DFT results

[DFT-PBEsol] RuFeBi₂O₆ (No. 146): ρ = 9.201 g/cm³, mean nearest-neighbour distance = 2.069 Å, cell parameter a = 5.618 Å, lattice parameter c = 13.29 Å, mean nearest-neighbour (NN) distance of ruthenium for a coordination number of 6 = 2.023 Å, mean nearest-neighbour (NN) distance of iron for a coordination number of 6 = 2.038 Å
[GFN1-xTB (tight binding)] ordered In₀.₂₅Ga₀.₇₅P₀.₇₅Sb₀.₁₂₅As₀.₁₂₅ (No. 1): volume per atom = 23.8 Å³ per atom
[DFT-PBEsol] ordered Nb₀.₅Ta₀.₅Si (No. 25): cell parameter a = 3.220 Å, b lattice parameter = 4.000 Å, lattice parameter c = 4.849 Å
[PET-OMAD-S+D3(BJ) (machine-learned potential)] ordered PdTe₀.₇₅Se₀.₂₅S (No. 1) (remark: doubtful: it relaxed to a cell whose proportions differ from the given one's by over 8%): formation enthalpy = -0.28 eV/atom
[r2SCAN+D3(BJ)] ordered InP₀.₅As₀.₅, (112̄0) slab, about 10 Å thick ({110} on the underlying cubic axes), with Sb for the outermost In: vacuum work function = 4.79 eV
[DFT-r2SCAN] MoHfN₂ (No. 187), (112̄0) surface plane, 7.4 Å film: surface energy = 1.66 J m-2
[PET-OMat-S (machine-learned potential)] ordered Cd₀.₅Mg₀.₂₅Zn₀.₂₅Se (No. 6): K_0 = 46 GPa
[DFT-PBEsol] VTaO₄ (No. 65), (100) surface plane, 13.1 Å film: surface energy = 0.99 J m-2
[SevenNet-l3i5+D3(BJ) (machine-learned potential)] NbGaS₂Se₂ (No. 6): wavenumber of the lowest-lying optical phonon at the Brillouin zone centre (negative if imaginary) = -31.37 cm⁻¹
[DFT-PBEsol] YGaO3 (R32): formation enthalpy = -2.69 eV/atom
[rSCAN] Nb₂Y₅LaO₁₄ (No. 12) (remark: doubtful: it includes the strain energy of another functional's geometry): formation enthalpy = -3.71 eV/atom
[r2SCAN+D3(BJ)] caesium calcium bromide (No. 194) (remark: doubtful: it includes the strain energy of another functional's geometry): formation enthalpy = -2.41 eV/atom
[PBE+D3(BJ)] BiSbSeTe₂ (No. 160): theoretical ε(lowest unoccupied) − ε(highest occupied) = 0.172 eV
[DFT-PBE] Sn₃TiS₈ (No. 166), neutral V_Sn, 24-atom cell, from the pure elements: defect formation enthalpy ΔH_f = 1.63 eV
[PBE+D3(BJ)] Zn₃O₂S (No. 44), (100) surface plane, 3.5 Å film: surface energy = 0.68 J m-2
[DFT-PBE] B3 zinc(II) oxide, Cl_O, 25% Cl: theoretical maximum gap around the Fermi energy = 0.290 eV, theoretical ε(lowest unoccupied) − ε(highest occupied) = 0.000 eV; vs lab value: undoped ZnO (zinc blende, F-43m): band gap 3.27 eV